First-principles data

With PBE, we obtain for TiVP$_4$O$_{14}$ [P1, No. 1] a ΔH$_f$ of -2.33 eV/atom.
Measurements on ScN (Fm-3m) find a formation enthalpy of -285 kJ/mol (298 K). Calculations on rock-salt ScN with rev-vdW-DF2 (remark: doubtful: it includes the strain energy of another functional's geometry) yield a ΔH$_f$ of -2.20 eV/atom.
With revPBE, we obtain for BaSrZrRuO$_6$ [F$\bar{4}$3m, No. 216] a ΔH$_f$ of -2.49 eV/atom.
Calculations on Cs2LaYZn2Te6 [C2/m] with PBE yield a ΔH$_f$ of -1.14 eV/atom.
With LAK, we obtain for HfTiTa$_2$Si$_8$ [Cm, No. 8] (remark: doubtful: it includes the strain energy of another functional's geometry) a ΔH$_f$ of -0.28 eV/atom.
With PET-OMat-S (machine-learned potential), we obtain for WMo$_2$S$_6$ [Cm, No. 8] (remark: doubtful: it includes the strain energy of another functional's geometry) a ΔH$_f$ of -0.84 eV/atom.
With r2SCAN, we obtain for Ba4ZnCd3O4Se4 [Pm] a ΔH$_f$ of -1.77 eV/atom.
Calculations on a two-dimensional structure of CuSnO$_2$ [P4mm, No. 99] (number of layers: 1) with MACE-MPA-0 (machine-learned potential) (remark: doubtful: it includes the strain energy of another functional's geometry) yield a ΔH$_f$ of -0.96 eV/atom.
Calculations on KNaTaNbO6 [R3m] with MACE-MPA-0+D3(BJ) (machine-learned potential) yield a ΔH$_f$ of -2.74 eV/atom.
Calculations on InGa3Se2S2 [P3m1] with r²SCAN+D3(BJ) (remark: doubtful: it includes the strain energy of another functional's geometry) yield a ΔH$_f$ of -0.73 eV/atom.
Calculations on LiIn [Pm$\bar{3}$m, No. 221] with PBEsol yield a ΔH$_f$ of -0.31 eV/atom.
Calculations on Ca3La3Pb2 [R-3m] with PBE (remark: doubtful: it includes the strain energy of another functional's geometry) yield a ΔH$_f$ of -0.34 eV/atom.